Computed values

We ran r2SCAN meta-GGA on NiPTi (Pnma) and found that its calculated band gap is 0.00 eV.
We ran HSE06 hybrid DFT on AsGePZn (Pmc2₁) and found that its calculated least direct gap is 0.49 eV and its density is 4.74 g/cm³.